Task: estimate the B3LYP-D4/C-PCM result for the second transition state in the aqueous cleavage of the Ga-O bond of GaCl2(H2O)-OGa(OH)2(H2O) (a cluster model of Ga2O3) by F⁻ (3 further explicit waters, etchant at 1 mol/L, a path on which the metal first binds the new group; at this point: Ga-O breaks).
Answer: gallium–oxygen separation along the bond to the leaving group 2.652 Å and magnitude of the imaginary frequency ν‡ 67 cm⁻¹